Calculated properties

Within DFT (PBEsol), Mn3Fe4 (C2/m) is found to have an atomic volume of 10.7 Å3/atom. the (100) hafnium dioxide surface (Pmn21) (8.5 Å film) was studied in hybrid DFT (HSE06), where its IP equals 6.16 eV. VCoPtPd (I-4m2) was studied in SevenNet-l3i5 (machine-learned potential), where its heat of formation equals -0.28 eV atom⁻¹. Within vdW-DF-cx, the neutral O(i) defect in Ga3In3P4As2 (Pmm2) (24-atom cell, from the pure elements) (remark: doubtful: it includes the strain energy of another functional's geometry) is found to have a formation energy of -1.73 eV. Within PBEsol+DMFT, L10 PtNi (P4/mmm) is found to have a maximum long-time d-shell magnetic moment in the paramagnetic phase of 0.306 Bohr magnetons and a max. instantaneous d moment of 1.061 Bohr magnetons. Within optB86b-vdW, the Si(In) defect in tetragonal silver indium diselenide (1 in 10) (remark: doubtful: it includes the strain energy of another functional's geometry) is found to have an energy of substitution of 1.18 eV. the (100) Cr2La2CSi2 surface (I4/mmm) (4.0 Å film) was studied in DFT (r2SCAN), where its magnetization M equals 0.86 μB per atom. Zr3Hf2YN6 (C2/m) was studied in DFT (PBEsol) (remark: without LO-TO splitting), where its ω_max(Γ) equals 558 cm⁻¹.